DFT results

When hexagonal ZnS (0001)A [4H polytype] on ThSe2 (001) is calculated with r²SCAN+rVV10, the W_sep is 0.89 J/m^2, the shortest distance across the interface is 2.42 angstrom and the interface dipole barrier is -0.05 eV.